Simulation summary

fluorinated m-HfO<sub>2</sub>(001) with 7.6 bridging F/nm², C atom (bonded to 3 H and Si; one of 3 alike) of intact adsorbed SiMe3Cl, θ = 0.95 nm⁻² by r²SCAN on r²SCAN+rVV10 geometries (remark: one of several forms of this termination; the surface is metastable, as it has a lower form; at best metastable, as a reacted form is lower) => atoms-in-molecules (AIM) charge on C in the ground state -0.85 e, Bader charge on core-ionised C, counting the hole's positive charge -1.45 e, change in adsorbate Bader electron population from the ground state to the core-hole state (overestimates electron transfer) 0.07, initial-state C 1s CLS range over like atoms (max − min) 0.16 eV
BN (F-43m), Be on B's site next to C on N's site, charge 0, atom: C with 3 B at 1.55 Å and 1 Be at 2.04 Å, part of the defect by DFT (r2SCAN) => QTAIM atomic charge of C in the ground state -1.78 e
ZrO<sub>2</sub>(-111) (monoclinic, clean surface), C atom (in C4H9O; bonded to O and 3 C) of reacted tBuOH (split into C4H9O (on Zr) and H (on O)), θ = 0.75 nm⁻² by r²SCAN on r²SCAN+rVV10 geometries (remark: other products may be lower) => atoms-in-molecules (AIM) charge on C in the ground state 0.55 e, Bader charge on core-ionised C, counting the hole's positive charge -0.53 e, change in adsorbate Bader electron population from the ground state to the core-hole state (overestimates electron transfer) 0.16
bare hexagonal La2O3(0001), C atom (in C2H5S; bonded to 3 H and C) of reacted EtSH (split into C2H5S (on La) and H (on O)), coverage 0.83 per nm² by r²SCAN on r²SCAN+rVV10 geometries (remark: other products may be lower; a little less sure, as it converged slowly) => Bader charge on core-ionised C, counting the hole's positive charge -1.10 e, change in adsorbate Bader electron population from the ground state to the core-hole state (overestimates electron transfer) 0.14
bare Ge(100), with buckled dimers (p(2×2)), C atom (bonded to 3 F and C) of intact adsorbed CF3COOH, coverage 0.78 per nm² by r²SCAN on r²SCAN+rVV10 geometries (remark: less sure, as electrons probably drifted into a level that the hole pulls down) => Bader charge on core-ionised C, counting the hole's positive charge 0.86 e, change in adsorbate Bader electron population from the ground state to the core-hole state (overestimates electron transfer) 0.35
Ir(111) slab with a p(2×2) array of O adatoms in threefold fcc positions (¼ monolayer), C atom (bonded to 3 H, and to Ir of the surface) of intact adsorbed CH3, θ = 0.98 nm⁻² by r²SCAN on r²SCAN+rVV10 geometries => atoms-in-molecules (AIM) charge on C in the ground state -0.16 e, Bader charge on core-ionised C, counting the hole's positive charge -1.11 e, change in adsorbate Bader electron population from the ground state to the core-hole state (overestimates electron transfer) 0.67
β-Si<sub>3</sub>N<sub>4</sub>(0001) slab terminated by 6.0 OH and 6.0 NH per square nanometer of surface, C atom (in C8H25N4Zr; bonded to 3 H and N; one of 8 alike) of reacted Zr(NMe2)4 (turned into C8H25N4Zr (with H from the slab, on O)), θ = 0.67 nm⁻² by r²SCAN on r²SCAN+rVV10 geometries (remark: the surface is metastable, as it has a lower form; other products may be lower) => atoms-in-molecules (AIM) charge on C in the ground state 0.34 e, Bader charge on core-ionised C, counting the hole's positive charge -0.77 e, change in adsorbate Bader electron population from the ground state to the core-hole state (overestimates electron transfer) 0.08, initial-state C 1s CLS range over like atoms (max − min) 0.84 eV
TiN(111) with NH adsorbed at 100% of the lattice positions that the next N atoms would occupy, C atom (in C2H6Ga; bonded to 3 H and Ga; one of 2 alike) of the adsorbed product of the step N-H* + GaMe3 → N-GaMe2* + CH4, θ = 1.08 nm⁻² by r²SCAN on r²SCAN+rVV10 geometries (remark: an idealized termination; the product may have lower forms) => atoms-in-molecules (AIM) charge on C in the ground state -0.43 e, initial-state C 1s CLS range over like atoms (max − min) 0.08 eV
4H-silicon carbide, Ti<sub>Si</sub>–O<sub>i</sub> center, 4H polytype, charge -2, on the Si site with 4 C at 1.88 to 1.89 Å, atom: C with 3 Si at 1.82 to 1.90 Å and 1 Ti at 2.06 Å, 2.1 Å from the defect by DFT (r2SCAN) => QTAIM atomic charge of C in the ground state -2.51 e, change in C Bader charge relative to the perfect crystal 0.22 e
Si0.5Ge0.5(100)-(2×1), with one Cl on each dimer atom, C atom (in C2H5; bonded to 2 H and C, and to Si of the surface) of reacted AlEt3 (split into C4H10AlCl (with Cl from the slab, with no bond to the surface) and C2H5 (on Si)), coverage 0.82 per nm² by r²SCAN on r²SCAN+rVV10 geometries (remark: one random arrangement of the alloy; other products may be lower) => atoms-in-molecules (AIM) charge on C in the ground state -0.71 e, Bader charge on core-ionised C, counting the hole's positive charge -1.43 e, change in adsorbate Bader electron population from the ground state to the core-hole state (overestimates electron transfer) 0.31
bare Si(111), with adatoms and rest atoms (2×2), C atom (in CH3In; bonded to 3 H and In) of reacted InMe3 (split into CH3In (on Si) and 2 × CH3 (on Si)), θ = 0.65 nm⁻² by r²SCAN on r²SCAN+rVV10 geometries (remark: the real surface's full reconstruction is left out; other products may be lower) => atoms-in-molecules (AIM) charge on C in the ground state -0.38 e, Bader charge on core-ionised C, counting the hole's positive charge -1.19 e, change in adsorbate Bader electron population from the ground state to the core-hole state (overestimates electron transfer) 0.48
bare wurtzite ZnO(10-10), C atom (in C5HF6O2; bonded to H and 2 C) of reacted hexafluoroacetylacetone (enol) (split into C5HF6O2 (on Zn) and H (on O)), coverage 0.75 per nm² by r²SCAN on r²SCAN+rVV10 geometries (remark: other products may be lower) => atoms-in-molecules (AIM) charge on C in the ground state 0.09 e, Bader charge on core-ionised C, counting the hole's positive charge -1.23 e, change in adsorbate Bader electron population from the ground state to the core-hole state (overestimates electron transfer) 0.19
amorphous SiO<sub>2</sub> with 4.1 F atoms/nm², C atom (bonded to 2 H, O and C; one of 3 alike) of intact adsorbed (3-aminopropyl)triethoxysilane, θ = 0.69 nm⁻² by r²SCAN on r²SCAN+rVV10 geometries (remark: one small patch, and a learned potential made the glass; the surface is metastable, as it has a lower form) => atoms-in-molecules (AIM) charge on C in the ground state 0.47 e, Bader charge on core-ionised C, counting the hole's positive charge -0.57 e, change in adsorbate Bader electron population from the ground state to the core-hole state (overestimates electron transfer) 0.05, initial-state C 1s CLS range over like atoms (max − min) 0.10 eV
Ru(0001)-p(2×2)-O (θ = 1/4, hcp sites), C atom (bonded to 3 H and Pt; C-Pt 2.14 Å) of intact adsorbed Pt(MeCp)Me3, θ = 0.99 nm⁻² by r²SCAN on r²SCAN+rVV10 geometries (remark: partly dissociated, with a bond stretched by over 18%) => atoms-in-molecules (AIM) charge on C in the ground state -0.18 e, Bader charge on core-ionised C, counting the hole's positive charge -1.04 e, change in adsorbate Bader electron population from the ground state to the core-hole state (overestimates electron transfer) 0.71
clean Pt(111), C atom (in C11H10Co2O5; bonded to H, C and Co, and to Pt of the surface) of the adsorbed product of the step CCTBA → CO* + C11H10Co2O5* (CCTBA dissociates at its Co-C bond), θ = 0.94 nm⁻² by r²SCAN on r²SCAN+rVV10 geometries (remark: the program warned about the relaxation's electronic state; the product may have lower forms) => atoms-in-molecules (AIM) charge on C in the ground state -0.29 e, Bader charge on core-ionised C, counting the hole's positive charge -1.19 e, change in adsorbate Bader electron population from the ground state to the core-hole state (overestimates electron transfer) 1.03
hydroxyl-covered anatase TiO<sub>2</sub>(001) with a terminal OH density of 4.7 × 10¹⁴ cm⁻², C atom (bonded to H, O and C) of intact adsorbed MeCHO, θ = 0.78 nm⁻² by r²SCAN on r²SCAN+rVV10 geometries (remark: the real surface's full reconstruction is left out; at best metastable, as a reacted form is lower; less sure, as electrons probably drifted into a level that the hole pulls down) => Bader charge on core-ionised C, counting the hole's positive charge -0.09 e, change in adsorbate Bader electron population from the ground state to the core-hole state (overestimates electron transfer) 0.33